Computed values

gaseous AuBr2, name: gold dibromide by PBE0-D3(BJ)//ωB97X-D3(BJ) => EA_adiab 4.10 eV
gaseous Mn(CO)2(OH2), name: aquadicarbonylmanganese by ωB97M-V//ωB97X-D3(BJ) (remark: not checked against measurements; spin-contaminated; a ground state's spin is unsure) => adiabatic electron affinity (AEA) with the anion as a loose complex of fragments 0.65 eV
gaseous Cr(C6H6)(CO), name: (benzene)(carbonyl)chromium by ωB97M-V//ωB97X-D3(BJ) (remark: not checked against measurements; a ground state's spin is unsure; spin-contaminated) => EA_adiab 0.16 eV
gaseous GeCpMe2, name: (cyclopentadienyl)dimethylgermanium by ωB97M-V//ωB97X-D3(BJ) (remark: not checked against measurements) => EA_adiab 1.77 eV
gaseous HfCl3(NCMe), name: (acetonitrile)trichlorohafnium by ωB97M-V//ωB97X-D3(BJ) (remark: not checked against measurements) => EA_adiab 2.70 eV
gaseous FeCl2(CO)3, name: tricarbonyldichloroiron by r²SCAN-D4//ωB97X-D3(BJ) (remark: not checked against measurements; a ground state's spin is unsure; this method's vertical and adiabatic electronic energies are in an impossible order, so at least one is poor) => EA_adiab 3.86 eV
gaseous SbMe2(NHtBu), name: (tert-butylamido)dimethylantimony by ωB97M-V//ωB97X-D3(BJ) (remark: not checked against measurements; the ion is at best metastable) => EA_adiab -0.69 eV, vertical detachment energy (VDE) of the anion 0.87 eV
gaseous MgCp(OtBu), name: (tert-butoxo)(cyclopentadienyl)magnesium by B2GP-PLYP-D3(BJ)//ωB97X-D3(BJ) (remark: not checked against measurements; the ion is at best metastable) => EA_adiab 0.02 eV, vertical detachment energy (VDE) of the anion 0.79 eV
gaseous CoCp(CO)(NCMe), name: (acetonitrile)(carbonyl)(cyclopentadienyl)cobalt by PBE0-D3(BJ)//ωB97X-D3(BJ) (remark: not checked against measurements; the double hybrid and the other functionals disagree; a ground state's spin is unsure; the ion may have a lower form) => adiabatic electron affinity (AEA) with the anion as a loose complex of fragments 0.88 eV
gaseous RhCp(CO)(NCMe), name: (acetonitrile)(carbonyl)(cyclopentadienyl)rhodium by B2GP-PLYP-D3(BJ)//ωB97X-D3(BJ) (remark: not checked against measurements; the ion may have a lower form) => adiabatic EA (anion rearranges during geometry optimization) 0.56 eV
gaseous MoO3, name: molybdenum trioxide by CCSD(T)//ωB97X-D3(BJ) => EA_adiab 3.13 eV
gaseous Mn(NH2)(CO)3, name: amidotricarbonylmanganese by PBE0-D3(BJ)//ωB97X-D3(BJ) (remark: not checked against measurements; the double hybrid and the other functionals disagree) => EA_adiab 1.70 eV, vertical detachment energy (VDE) of the anion 2.05 eV